Task: estimate the r²SCAN+rVV10 result for tetragonal Ti₂Pt₂GaSb (space group I4̄2d) (remark: doubtful: it includes the strain energy of another functional's geometry).
Answer: heat of formation -0.95 eV per atom

Q: What does MACE-MPA-0 (machine-learned potential) give for cubic LiYAuTl (space group F4̄3m)?
A: The heat of formation is -0.50 eV per atom.

Q: What does HSE06 give for hexagonal CaCdSn (space group P6₃mc)?
A: The heat of formation is -0.55 eV per atom.

Task: estimate the PBEsol result for monoclinic In₂Ga₂AlAs₂Sb₃ (space group Cm).
Answer: heat of formation -0.15 eV per atom

Q: What does r²SCAN+D3(BJ)-ATM give for KTlInTaSe4 (space group I222)?
A: The heat of formation is -0.86 eV per atom.

Q: What does PET-MAD-S 1.6+D3(BJ) (machine-learned potential) give for orthorhombic LaAt₃ (space group Cmcm)?
A: The heat of formation is -1.62 eV per atom.

Q: What does r2SCAN give for cubic HfPd₄Au (space group F4̄3m)?
A: The heat of formation is -0.44 eV per atom.

Q: What does PET-OMat-S (machine-learned potential) give for monoclinic TiNb₅ (space group C2/m)?
A: The heat of formation is 0.01 eV per atom.

Task: estimate the HSE06 result for trigonal SnSi₆C (space group P3m1).
Answer: heat of formation 0.45 eV per atom

Q: What does PBEsol give for Ta2NbV2N5 (space group P3m1)?
A: The heat of formation is -1.29 eV per atom.

Q: What does r2SCAN give for rhombohedral YInSSe (space group R3m) (remark: doubtful: it includes the strain energy of another functional's geometry)?
A: The heat of formation is -1.56 eV per atom.

Q: What does HSE06 give for triclinic CsAlC₂S₂O₄ (space group P1̄)?
A: The heat of formation is -1.37 eV per atom.

Task: estimate the PET-MAD-S 1.6 (machine-learned potential) result for monoclinic Nb₅W (space group C2/m).
Answer: heat of formation -0.01 eV per atom

Task: estimate the BEEF-vdW result for Zr2PdCu2 (space group I4/mmm).
Answer: heat of formation -0.28 eV per atom

Q: What does r²SCAN+D4 give for triclinic Al₄TeSeS₂Br₄ (space group P1)?
A: The heat of formation is -1.23 eV per atom.

Task: estimate the r²SCAN+rVV10 result for tetragonal magnesium germanium arsenide (space group I4̄2d).
Answer: heat of formation -0.34 eV per atom

Task: estimate the r²SCAN+D3(BJ) result for trigonal HfPt₂S₃Se₃ (space group P3m1).
Answer: heat of formation -0.83 eV per atom

Task: estimate the SevenNet-l3i5+D3(BJ) (machine-learned potential) result for trigonal AcCuTeO₆ (space group P312).
Answer: heat of formation -1.65 eV per atom

Task: estimate the SevenNet-0 (machine-learned potential) result for monoclinic Au₈MnCu₃ (space group C2/m).
Answer: heat of formation -0.05 eV per atom

Task: estimate the LDA result for cubic Au₂In (space group Fd3̄m).
Answer: heat of formation -0.05 eV per atom

Q: What does PBEsol give for rhombohedral Zn₂HfSiO₆ (space group R3)?
A: The heat of formation is -2.41 eV per atom.

Q: What does r2SCAN give for LiSnAs (space group P63mc)?
A: The heat of formation is -0.21 eV per atom.

Task: estimate the LDA result for Na2NiBr5 (space group I4mm) (remark: doubtful: it includes the strain energy of another functional's geometry).
Answer: heat of formation -1.10 eV per atom

Task: estimate the OFR2 result for NbWO4 (space group Cmmm).
Answer: heat of formation -2.27 eV per atom